DFT results

1. C11H15ClN4O2 (P-1): r2SCAN+rVV10 shifted to the HSE06 gap Abbe value 8.9
2. C11H10N2O3 (P2_1/m): r2SCAN+rVV10 shifted to the HSE06 gap Abbe value 9.4
3. AgH2F4 (Fddd): r2SCAN+rVV10 shifted to the HSE06 gap Abbe value 7.6
4. C11H9ClO4 (P2_1): r2SCAN+rVV10 shifted to the HSE06 gap Abbe value 5.5
5. C11H17N5S2 (P-1): r2SCAN+rVV10 shifted to the HSE06 gap Abbe value 8.8
6. C7H9FO2 (C2/c): r2SCAN+rVV10 shifted to the HSE06 gap Abbe value 12
7. C12H6F4 (P-1): r2SCAN+rVV10 shifted to the HSE06 gap Abbe value 10